First-principles data

Compound	Space group	Case	Theory	Shortest oxygen-silver distance [Å]	Separation of the oxygen atom from the closest ideal O-neighboring silver lattice site [Å]	Jump length of O [Å]
Ag	Fm-3m	O migration by the interstitial mechanism, at the highest saddle for diffusion in three dimensions, O next to 4 Ag	DFT-r2SCAN	2.10	1.68	1.77